a-HfO$_2$ with a surface OH coverage of 6.7 per nm², reaction [C5H13O2Si]* + MoCl5 → Cl* + [C5H13O2Si]MoCl4* at a full inhibitor layer of trimethoxy(propyl)silane (bound by Si(nPr)(OMe)3 + H* → SiC5H13O2* + CH4O; 2.5 per nm²), 1.19 nm² cell, gas at 10 Pa; transition-state theory on optB88-vdW//r2SCAN+rVV10 (remark: not checked against measurements; an unconfirmed saddle; its electronic state is in doubt; one patch of a glass that a learned potential made; the product can fall back, so it assumes a further step that takes 1 s; with estimated vibrations); log10 of net reaction events per site per second at 250 °C, disregarding competing reactions: -18.5; log10 of net reaction events per site per second at 400 °C, disregarding competing reactions: -17.4; log10 of net reaction events per site per second at 550 °C, disregarding competing reactions: -16.7